Relaxed structures from a DFT study of atomic O adsorbed on Ru(0001) precovered with 7.5 O per nm²

They can include metastable forms and reference structures, such as a clean host or a free molecule. Learned potentials proposed many of the starting structures, and made any amorphous part.

A slab (O13Ru100), relaxed in rev-vdW-DF2 with the first 50 atoms held:
113
Lattice="13.5531 0 0 -6.7765 11.7373 0 0 0 20" pbc="T T F"
Ru 0 1.565 6
Ru 2.711 1.565 6
Ru 5.421 1.565 6
Ru 8.132 1.565 6
Ru 10.842 1.565 6
Ru -1.355 3.912 6
Ru 1.355 3.912 6
Ru 4.066 3.912 6
Ru 6.777 3.912 6
Ru 9.487 3.912 6
Ru -2.711 6.26 6
Ru 0 6.26 6
Ru 2.711 6.26 6
Ru 5.421 6.26 6
Ru 8.132 6.26 6
Ru -4.066 8.607 6
Ru -1.355 8.607 6
Ru 1.355 8.607 6
Ru 4.066 8.607 6
Ru 6.776 8.607 6
Ru -5.421 10.955 6
Ru -2.711 10.955 6
Ru 0 10.955 6
Ru 2.711 10.955 6
Ru 5.421 10.955 6
Ru 1.355 0.782 8.138
Ru 4.066 0.782 8.138
Ru 6.777 0.782 8.138
Ru 9.487 0.782 8.138
Ru 12.198 0.782 8.138
Ru 0 3.13 8.138
Ru 2.711 3.13 8.138
Ru 5.421 3.13 8.138
Ru 8.132 3.13 8.138
Ru 10.843 3.13 8.138
Ru -1.355 5.477 8.138
Ru 1.355 5.477 8.138
Ru 4.066 5.477 8.138
Ru 6.777 5.477 8.138
Ru 9.487 5.477 8.138
Ru -2.711 7.825 8.138
Ru 0 7.825 8.138
Ru 2.711 7.825 8.138
Ru 5.421 7.825 8.138
Ru 8.132 7.825 8.138
Ru -4.066 10.172 8.138
Ru -1.355 10.172 8.138
Ru 1.355 10.172 8.138
Ru 4.066 10.172 8.138
Ru 6.777 10.172 8.138
Ru 2.714 1.533 10.242
Ru -0.022 6.273 10.241
Ru 5.45 6.273 10.242
Ru 0.023 1.573 10.256
Ru 5.403 1.571 10.257
Ru 8.124 1.569 10.281
Ru 10.854 1.566 10.281
Ru -1.334 3.924 10.256
Ru 1.343 3.902 10.316
Ru 4.081 3.904 10.314
Ru 6.762 3.925 10.257
Ru 9.491 3.905 10.275
Ru -2.701 6.245 10.278
Ru 8.127 6.242 10.277
Ru 2.714 6.276 10.316
Ru -4.063 8.606 10.252
Ru -1.337 8.606 10.278
Ru 1.356 8.583 10.256
Ru 4.07 8.584 10.256
Ru 6.764 8.604 10.278
Ru 2.715 10.944 10.281
Ru -5.425 10.967 10.278
Ru -2.698 10.967 10.277
Ru 0.008 10.956 10.275
Ru 5.423 10.954 10.273
Ru 9.492 5.554 12.332
Ru -2.738 7.841 12.319
Ru 8.164 7.838 12.319
Ru -4.061 10.138 12.319
Ru -1.419 10.13 12.332
Ru 6.849 10.13 12.334
Ru 4.071 0.745 12.43
Ru 6.819 0.699 12.432
Ru 12.165 0.696 12.434
Ru 1.354 0.75 12.428
Ru -0.04 3.104 12.435
Ru 5.462 3.107 12.433
Ru 8.225 3.135 12.431
Ru 10.753 3.132 12.433
Ru -1.384 5.49 12.43
Ru 6.811 5.492 12.43
Ru -0.026 7.843 12.43
Ru 5.448 7.842 12.428
Ru 2.713 7.873 12.435
Ru 1.309 10.248 12.433
Ru 4.124 10.244 12.434
Ru 2.712 3.226 12.454
Ru 1.444 5.426 12.454
Ru 3.983 5.428 12.454
Ru 9.492 0.779 12.662
O 5.46 1.504 13.646
O 2.714 1.571 13.632
O -1.425 3.908 13.649
O 6.849 3.909 13.646
O 0.013 6.252 13.63
O 5.417 6.253 13.632
O 1.324 8.67 13.649
O -0.033 1.503 13.653
O 4.103 8.666 13.652
O 9.488 2.45 13.833
O 2.713 4.693 13.849
O 1.267 11.686 13.834
O 4.161 11.682 13.835
